{"formula": "Na5Pr4Si4O16F", "sg": "No. 82", "xc": "r2SCAN meta-GGA", "volume [Å³/atom]": 13.2}
{"formula": "Ba3Fe2RhO9", "sg": "No. 186", "xc": "r2SCAN+U", "volume [Å³/atom]": 13.4}
{"formula": "LiTl2PaS4", "sg": "No. 10", "xc": "r2SCAN+rVV10", "volume [Å³/atom]": 24.6}
{"formula": "Sc2Rh2Ga3", "sg": "C2/m", "xc": "r2SCAN meta-GGA", "volume [Å³/atom]": 16.7}
{"formula": "LaTaVGe2", "sg": "No. 119", "xc": "r2SCAN meta-GGA", "volume [Å³/atom]": 20.0}
{"formula": "Cs2La2PaSe6", "sg": "C2/m", "xc": "r2SCAN+rVV10", "volume [Å³/atom]": 37.8}
{"formula": "Sr2ZnRhO6", "sg": "No. 225", "xc": "r2SCAN meta-GGA", "volume [Å³/atom]": 12.2}
{"formula": "Hf2Ru3Si4", "sg": "No. 15", "xc": "r2SCAN meta-GGA", "volume [Å³/atom]": 14.6}
{"formula": "BiRhCl6", "sg": "No. 5", "xc": "r2SCAN+rVV10", "volume [Å³/atom]": 26.4}
{"formula": "Co2Pd3", "sg": "No. 166", "xc": "r2SCAN meta-GGA", "volume [Å³/atom]": 13.5}
{"formula": "HfCr2Pt9", "sg": "No. 123", "xc": "r2SCAN meta-GGA", "volume [Å³/atom]": 15.3}
{"formula": "HfTiO4", "sg": "P1", "xc": "r2SCAN meta-GGA", "volume [Å³/atom]": 11.2}